amorphous oxide with a metal composition of In:Ga:Zn = 5:1:3, H atom (neighbours Zn at 1.73 Å (which has 5 O), Zn at 2.03 Å (4 O); nearest O at 2.48 and 2.75 Å; H at 1.59 Å) at two interstitial H from a split H2 (charge 0; as one H on metal and a hydroxyl; the metals nearest to either H are Zn at 1.7 Å, Zn at 2.0 Å, In at 2.5 Å, In at 2.6 Å and In at 2.6 Å) by r²SCAN (remark: such values missed their lab check, which had only other elements; a learned potential made the glass) -> ²H NMR quadrupolar coupling parameter C_Q 0.036 MHz, asymmetry parameter of the nuclear quadrupole interaction 0.40
Si, indium-iron pair ($\mathrm{In_{Si}}$–$\mathrm{Fe_{i}}$), net spin moment: 4 μB for charge +1, 3 μB for charge 0 by HSE06 + one-dimensional multiphonon theory (remark: from an extrapolated curve; such values missed their lab check badly, and real capture can be far faster) -> hole capture cross section by direct multiphonon emission at 300 K for the defect in charge state 0 4.3e-16 cm², hole capture cross section by direct multiphonon emission at 150 K for the defect in charge state 0 4.3e-16 cm², hole capture cross section by direct multiphonon emission at 450 K for the defect in charge state 0 4e-16 cm², direct multiphonon rate coefficient for hole capture at T = 300 K into the defect with initial charge q = 0 6.7e-09 cm³/s, E$_a$ of the hole-capture cross-section σ$_p$(T) around 300 K (initial charge state q = 0) 0.00 eV
ferroelectric orthorhombic HfO$_2$, fluorine-fluorine pair (FO–FO), charge +1, spin 1/2, on the O site with 3 Hf at a mean 2.10 Å and the O site with 3 Hf at a mean 2.10 Å, about C1 symmetry, nucleus: O with 4 Hf at 2.12 to 2.22 Å, 2.12 Å from the atom with the most spin by PBEsol on HSE06 geometries (remark: this charge is never the stable one; the electron may be partly the host's own) -> ¹⁷O A$_{iso}$ -5.53 MHz, axial component of the ¹⁷O hyperfine tensor, (A∥ − A$_{iso}$)/2 -6.90 MHz, quadrupolar coupling constant χ of oxygen-17 0.86 MHz, spin-up minus spin-down electron count in the atom's Voronoi cell 0.090 electrons
H$_3$O⁺-mediated Si–Ge bond hydrolysis in Si(OH)$_3$–GeH$_3$ (SiGe cluster model) in aqueous solution, 3 added explicit waters, c(etchant) = 1 mol/L, along the associative path by r2SCAN-D4/SMD//B3LYP-D4 (remark: this method missed its lab check; the change with temperature is unreliable; probably too high, as the hydronium must stay beside the bond; ωB97M-V's barriers for Ge and SiGe are far above those from measured etch rates) -> log10 of the per-bond transition state theory rate in s⁻¹ at 80 °C in 1 M etchant -6.2, log10 of the per-bond transition state theory rate in s⁻¹ at 160 °C in 1 M etchant -4.7